DFT results

Within HSE06, InGa2BSb4 (Pm) (+3% biaxial strain in the (001) plane) is found to have an energy relative to the unstrained cell of 17.59 meV/atom and a mean in-plane stress, positive in tension of 3.244 GPa.
Within PBEsol, Mo$_{4}$PtRh$_{3}$ (Cmm2) (remark: without LO-TO splitting) is found to have a highest zone-center phonon of 250 cm⁻¹.
Within PET-OMat-S (machine-learned potential), Cu3Au-type Ni$_{3}$Pt is found to have a lowest optical phonon at the zone centre (negative if imaginary) of 152.7 cm⁻¹.
Ge$_{2}$PbSi (C2/m) ([010] axis strained uniaxially by +1%) was studied in AM05, where its density of states within about 0.2 eV of the Fermi level equals 0.076 states/eV per atom.
tetragonal Cu<sub>2</sub>TlBSe<sub>4</sub> (I-4, #82) was studied in r2SCAN0, where its volume equals 20.8 Å³ per atom.
LiO$_{4}$TlZn$_{3}$ (Cm) (lattice parameters set to TlLiCd$_{3}$O$_{4}$ values) was studied in r2SCAN, where its lowest optical phonon at the zone centre (negative if imaginary) equals 18.50 cm⁻¹ and its long-wavelength refractive index (mean over directions) equals 2.169.
Within HSE06, CdHgSe$_{2}$Te$_{4}$Zn$_{4}$ (C2) is found to have a mean distance from Hg to its 4 nearest neighbours of 2.748 Å and a mean distance from Cd to its 4 nearest neighbours of 2.736 Å.
Within BEEF-vdW, PdPt$_{2}$Zn$_{4}$ (I4/mmm) is found to have a density of states within about 0.2 eV of the Fermi level of 0.280 states/eV per atom.